r2SCAN+rVV10 run on P3NS3 (R3) finished: density = 2.36 g/cm³, cohesive energy = 3.64 eV/atom
r2SCAN meta-GGA run on Hf6NiSi2 (P-62m, #189) finished: net moment = 0.00 μB/atom
r2SCAN+rVV10 run on SrCaGa6 (Pmm2, #25) finished: energy of formation = -0.52 eV/atom
r2SCAN meta-GGA run on CaO2 (Pa-3) finished: net moment = 0.00 μB/atom
r2SCAN meta-GGA run on NiCuH2 (R-3m, #166) finished: density = 7.75 g/cm³, energy above competing phases = 58 meV/atom, cohesive energy = 3.25 eV/atom, states at Fermi level = 0.19 per eV per atom
r2SCAN meta-GGA run on Ba3Pt3Si (P-62m, #189) finished: volume = 31.5 Å³/atom
r2SCAN meta-GGA run on Y2InGe2 (P4/mbm, #127) finished: density = 6.37 g/cm³, energy above competing phases = -2 meV/atom, states at Fermi level = 0.44 per eV per atom
strained cells' levels (r2SCAN, without spin-orbit coupling) run on Be2SiO4 (R-3), temperature: 300, bands: hse06, carriers: holes, doping: 19 finished: holes' deformation potential = 2.4 eV
HSE06 hybrid DFT run on BaBeAlI7 (P1, #1) finished: theoretical band gap = 3.97 eV
r2SCAN+rVV10 run on Al8C3N4 (R-3m, #166) finished: difference between the highest and the lowest plasma frequency = 2.40 eV
r2SCAN meta-GGA run on Na3AlSb2 (Ibam, #72) finished: electronic permittivity by r2SCAN = 8.11
r2SCAN meta-GGA run on Rb3NaF4 (R-3m, #166) finished: energy of formation = -2.83 eV/atom
r2SCAN+rVV10 run on Rb2Sn2O3 (Pm-3m, #221) finished: energy of formation = -1.60 eV/atom
r2SCAN+rVV10 run on Ho2SbTe (P-6m2) finished: density = 8.18 g/cm³, energy above competing phases = 37 meV/atom, states at Fermi level = 0.35 per eV per atom
r2SCAN meta-GGA run on LiCa3RuO6 (R-3c, #167) finished: theoretical band gap = 1.55 eV
r2SCAN meta-GGA run on TlSe (Pm-3m, #221) finished: energy of formation = -0.13 eV/atom; vs observed: TlSe (I4/mcm): formation enthalpy -61.3 kJ/mol, or -0.318 eV/atom (298 K)
DFT (PBEsol) run on La3Th (I4/mmm) finished: net moment = 0.00 μB/atom
GW (G0W0@r2SCAN) run on Li2BaSiS4 (I-42m, #121) finished: theoretical band gap = 4.65 eV
r2SCAN meta-GGA run on CsRbPb2Br6 (I-42m, #121) finished: electronic permittivity by r2SCAN = 4.06
HSE06 hybrid DFT run on Cs2AgGaF6 (P-3m1, #164) finished: theoretical least direct gap = 4.92 eV
r2SCAN, of the electrons alone run on KLiSe (P6_3/mmc, #194) finished: birefringence = 0.022, refractive index = 1.903
r2SCAN meta-GGA run on LuSc2Ru (I-42m, #121) finished: density = 6.97 g/cm³, energy above competing phases = 27 meV/atom, cohesive energy = 5.02 eV/atom, states at Fermi level = 0.79 per eV per atom
r2SCAN meta-GGA run on rammelsbergite (NiAs2) (Pnnm) finished: energy of formation = -0.28 eV/atom
r2SCAN meta-GGA run on Sr3Ag2O6 (Pmmm, #47) finished: density = 5.55 g/cm³, energy above competing phases = 23 meV/atom, cohesive energy = 4.34 eV/atom
r2SCAN meta-GGA run on Ca2AlGe2 (P4/mbm, #127) finished: theoretical band gap = 0.00 eV
r2SCAN meta-GGA run on MgMn3S4 (Pm-3m, #221) finished: net moment = 0.00 μB/atom
r2SCAN+rVV10 run on BiSbF6 (Pm, #6) finished: energy of formation = -2.56 eV/atom
HSE06 hybrid DFT run on Zn2Se7 (C2) finished: theoretical least direct gap = 1.66 eV
DFT (PBE) run on Li4Si (I4/mmm) finished: density = 1.23 g/cm³, energy above competing phases = 254 meV/atom, cohesive energy = 2.17 eV/atom, states at Fermi level = 0.08 per eV per atom
HSE06 hybrid DFT run on Sb2O3 (Iba2, #45) finished: theoretical least direct gap = 3.18 eV; vs observed: Sb2O3 (orthorhombic, Pccn): optical gap 3.3 eV
r2SCAN, Reuss's bound at 300 K run on Ag3Sn (P6_3/mmc, #194) finished: Reuss bulk modulus at 300 K by r2SCAN = 78.1 GPa
anisotropic Eliashberg theory in PBEsol run on ScTi3N4 (I4/mmm) finished: superconducting temperature by anisotropic Eliashberg theory = 5.0 K